Q: What does r2SCAN meta-GGA give for B4Ca2Ir4Pt in Fmmm?
A: The electric field gradient Vzz at Pt is -22.7 ×10²¹ V/m² and the EFG asymmetry (Pt) is 0.94.

Task: estimate the r2SCAN meta-GGA result for CrFe2Pt in P4/mmm.
Answer: electric field gradient Vzz at Pt -11.0 ×10²¹ V/m² and EFG asymmetry (Pt) 0.00

Q: What does r2SCAN meta-GGA give for Hg4Ra in I4/mmm?
A: The electric field gradient Vzz at Hg is 13.0 ×10²¹ V/m², the EFG asymmetry (Hg) is 0.60, the Hg quadrupolar coupling magnitude is 122 MHz and the highest nuclear quadrupole resonance frequency of mercury is 64.6 MHz.

Q: What does r2SCAN meta-GGA give for InIr2Zr2 in P4/mbm?
A: The electric field gradient Vzz at Ir is 12.5 ×10²¹ V/m² and the EFG asymmetry (Ir) is 0.72.